Crystal; System; Functional; Remark; Result
hydrogenated amorphous silicon carbide (SiC:H) with 42% H (modelled as Si40C44H60); reaction Si-H + HF → Si-F + H2 of one molecule with one Si-H bond, at one 1.49 Å bond picked for a low transition state, with the attacked Si bonded to H at 1.49, C at 1.85, C at 1.93 and C at 1.97 Å, and the leaving H to 1 Si; transition-state theory on r²SCAN+rVV10; "not checked against measurements; the glass is a bond-switching model; no tunnelling or back reaction"; "log10 of the prefactor in s⁻¹ (including the zero-point term, 25 °C) 13.7; log10 of the rate constant in s⁻¹ (once the molecule is beside the bond, 400 °C) 4.0; log10 of the rate per bond in s⁻¹ (in equilibrium with the gas at 1 bar, 400 °C) -0.2; log10 of the prefactor in s⁻¹ (including the zero-point term, 400 °C) 13.0; log10 of the rate constant in s⁻¹ (once the molecule is beside the bond, 900 °C) 7.6; log10 of the rate per bond in s⁻¹ (in equilibrium with the gas at 1 bar, 900 °C) 2.4"
low-k organosilicate glass (SiCOH) with a 2:3 CH3:Si ratio (Si₂₇C₁₈O₄₅H₅₄ supercell); reaction Si-CH3 + NH3 → Si-NH2 + CH4 of one molecule with one Si-CH3 bond, one bond selected for low E_TS, r = 1.83 Å, θ(Si–C–X) = 110°/110°/113°, nearest neighbors of attacked Si: 3 O and 1 C, of leaving C: 3 H and 1 Si; transition-state theory on r²SCAN+rVV10; "not checked against measurements; the glass is a bond-switching model; no tunnelling or back reaction"; log10 of the prefactor in s⁻¹ (including the zero-point term, 900 °C) 13.9
PSG with a 1:8 P:Si atomic ratio (modeled as Si₃₂P₄O₇₄); reaction Si-O + H2 → Si-H + H-O of one molecule with one Si-O bond, one site chosen for a low-lying TS, d(Si–O) = 1.63 Å, ∠Si–O–Si = 127°, 4 O on the attacked Si, 2 Si on the leaving O; transition-state theory on r²SCAN+rVV10; "not checked against measurements; the glass is a bond-switching model; no tunnelling or back reaction"; log10 of the prefactor in s⁻¹ (including the zero-point term, 900 °C) 9.6
amorphous SiBCN containing 8 atomic percent hydrogen (modeled as Si₂₈B₂₄N₅₄C₈H₁₀); reaction B-N + HF → B-F + H-N of one molecule with one B-N bond, at one 1.44 Å bond picked for a low transition state, with the attacked B bonded to 3 N, and the leaving N to 1 H, 1 B and 1 Si at angles of 116° and 118° to the bond; transition-state theory on r²SCAN+rVV10; "not checked against measurements; the glass is a bond-switching model; the highest of 2 saddles; the attacked bond doesn't fully break; no tunnelling or back reaction"; "log10 of the prefactor in s⁻¹ (including the zero-point term, 25 °C) 13.0; log10 of the prefactor in s⁻¹ (including the zero-point term, 400 °C) 12.3; log10 of the prefactor in s⁻¹ (including the zero-point term, 900 °C) 12.1"